We ran transition-state theory on r2SCAN+rVV10 on the etch step (*O)3Si(OH) + HF(g) + H2O(g) → (*O)2SiF(OH) + *OH + H2O(g) (HF breaking the Si-O back bond, with H2O as the proton's relay) on non-crystalline SiO2 with free OH at an areal density of 1.4 nm⁻² (Si site, reactant r(Si-O) = 1.62, 1.63, 1.65, 1.66 Å, rupture of the 1.66 Å bond, A_cell = 1.45 nm²) (remark: this method missed its lab check on barriers; a lower adsorbed state, with the proton already passed, may exist; one patch of a glass that a learned potential made; one site of one small amorphous model; the surface is metastable, as it has a lower form) and found that its log10 of the rate constant of crossing the barrier in s⁻¹ (from the adsorbed state, 25 °C) is 4.5, its log10 of the rate constant of crossing the barrier in s⁻¹ (from the adsorbed state, 250 °C) is 7.6 and its log10 of the rate constant of crossing the barrier in s⁻¹ (from the adsorbed state, 600 °C) is 9.2.
When the reaction C5H5* + H* → CpH (ligand's removal by adsorbed hydrogen; following CpH → C5H5* + H*) on bare Ir(111) (1.02 nm² cell) is calculated with transition-state theory on RPBE//r2SCAN+rVV10 (remark: not checked against measurements; the products lie above the transition state), the log10 of the rate constant of crossing the barrier in s⁻¹ (100 °C) is 1.7, the log10 of the rate constant of crossing the barrier in s⁻¹ (200 °C) is 4.1, the log10 of the rate constant of crossing the barrier in s⁻¹ (300 °C) is 5.6 and the log10 of the rate constant of crossing the barrier in s⁻¹ (400 °C) is 6.7.